Simulation summary

Formula & System & Functional & Remark & Result \\
\hline
nitrided SiO2 on 4H-SiC(11-20) & Si atom (bonded to 1 N at 1.78 Å and 3 C at 1.86 to 1.91 Å; 4.7 Å from the defect's centre; 2.2 Å into the 4H-SiC from the interface) at interstitial H (charge -1; 6.8 Å into the 4H-SiC from the interface) in a stack & PBEsol ΔSCF on HSE06 geometries & atoms' shifts narrowly missed their lab check; one small model of the interface; the frozen core made Si's shifts 12% too large in test molecules & Si 2p binding energy shift with respect to the average in the interior of defect-free 4H-SiC -0.01 eV; initial-state term of the Si 2p XPS chemical shift, measured from the mean peak position within the 4H-SiC of the defect-free model -0.17 eV; final-state shift ΔE_final(Si 2p) vs. the mean line inside defect-free 4H-SiC 0.16 eV \\
Si(111)–SiO2 interface & Si atom (bonded to 4 O at 1.59 to 1.75 Å; 2.3 Å from the defect's centre; 1.8 Å into the amorphous SiO2 from the interface) at interstitial H (charge +1; 1.4 Å into the amorphous SiO2 from the interface) in a stack & PBEsol ΔSCF on HSE06 geometries & atoms' shifts narrowly missed their lab check; one small model of the interface; the frozen core made Si's shifts 12% too large in test molecules & ΔBE (Si 2p, same atom, with defect minus without) 1.29 eV; initial-state Si 2p binding energy shift relative to the same atom in the defect-free structure 1.31 eV; final-state (screening) contribution to the Si 2p binding energy shift relative to the same atom in the defect-free structure -0.02 eV \\
amorphous HfO2 film on amorphous SiO2 & Si atom (bonded to 3 O at 1.67 to 1.71 Å; 2.2 Å from the defect's centre; 0.9 Å into the amorphous SiO2 from the interface) at an O vacancy with added 2 H (charge -2; 1.1 Å into the amorphous HfO2 from the interface) in a stack & HSE06 ΔSCF & atoms' shifts narrowly missed their lab check; one small model of the interface; the frozen core made Si's shifts 12% too large in test molecules & ΔBE (Si 2p, same atom, with defect minus without) -1.97 eV \\
epi-Si0.5Ge0.5 on (001) Si with no strain relaxation & Si atom (bonded to 4 Si at 2.34 to 2.43 Å; 2.3 Å from the defect's centre; 2.0 Å into the Si from the interface) at a Si vacancy (charge -1; spin moment 1 μB; 3.4 Å into the Si from the interface) in a stack & PBEsol ΔSCF on HSE06 geometries & atoms' shifts narrowly missed their lab check; one small model of the interface; the mean of any spin-split line; atoms move off their sites; the frozen core made Si's shifts 12% too large in test molecules; includes this model's interface dipole & shift in the silicon 2p core-electron binding energy from its mean inside the pristine Si0.5Ge0.5 -0.35 eV \\
HfO2/SiO2 bilayer on (001)-oriented Si0.5Ge0.5 epitaxially strained to the Si lattice & Si atom (bonded to 4 Si at 2.35 to 2.37 Å; 2.8 Å from the defect's centre; 7.4 Å into the Si0.5Ge0.5 from the Si0.5Ge0.5/SiO2 interface at the channel's upper face) at interstitial H (charge -1; 7.2 Å into the Si0.5Ge0.5 from the Si0.5Ge0.5/SiO2 interface at the channel's upper face) in a stack & PBEsol ΔSCF on HSE06 geometries & atoms' shifts narrowly missed their lab check; one small model of the interface; the alloy is an ordered stand-in; the frozen core made Si's shifts 12% too large in test molecules & shift in the silicon 2p core-electron binding energy from its mean inside the pristine Si0.5Ge0.5 -0.24 eV; initial-state component of the Si 2p binding-energy shift, referenced to the average peak position inside the pristine Si0.5Ge0.5 -0.32 eV; final-state contribution to the Si 2p binding-energy shift relative to the mean line inside defect-free Si0.5Ge0.5 0.08 eV \\
SiO2/Si0.75Ge0.25(001) stack with the Si0.75Ge0.25 coherently strained to silicon & Si atom (bonded to 3 O at 1.63 to 1.65 Å and 1 Si at 2.38 Å; 2.2 Å from the defect's centre; 0.1 Å into the amorphous SiO2 from the interface) at a Si vacancy (charge 0; 2.0 Å into the Si0.75Ge0.25 from the interface) in a stack & r2SCAN ΔSCF on HSE06 geometries & atoms' shifts narrowly missed their lab check; one small model of the interface; the alloy is an ordered stand-in; atoms move off their sites; the frozen core made Si's shifts 12% too large in test molecules; includes this model's interface dipole & shift in the silicon 2p core-electron binding energy from its mean inside the pristine Si0.75Ge0.25 2.97 eV \\
4H-silicon carbide & F(i)-Si(C) associate, 4H polytype, charge +3, on the C site with 4 Si at 1.89 Å, atom: Si with 1 F at 1.72 Å, 1 C at 1.97 Å and 3 Si at 2.17 to 2.56 Å, part of the defect & PBEsol ΔSCF on r2SCAN geometries & such values missed their lab check; the frozen core may make Si's shifts 10 to 20% too large & Si 2p BE shift referenced to the mean over Si sites in the pristine host 1.49 eV \\
HfO2/SiO2 bilayer on (001)-oriented Si0.75Ge0.25 epitaxially strained to the Si lattice & Si atom (bonded to 1 O at 1.69 Å, 1 S at 2.04 Å, 1 Si at 2.31 Å and 1 Ge at 2.32 Å; bonded to the added S; 0.7 Å into the Si0.75Ge0.25 from the Si0.75Ge0.25/SiO2 interface at the channel's upper face) at a Si dangling bond (backed by one Ge, one O and one Si) with added S (charge -1; 0.2 Å into the Si0.75Ge0.25 from the Si0.75Ge0.25/SiO2 interface at the channel's upper face) in a stack & HSE06 ΔSCF & atoms' shifts narrowly missed their lab check; one small model of the interface; the alloy is an ordered stand-in; the frozen core made Si's shifts 12% too large in test molecules & ΔBE (Si 2p, same atom, with defect minus without) -0.67 eV \\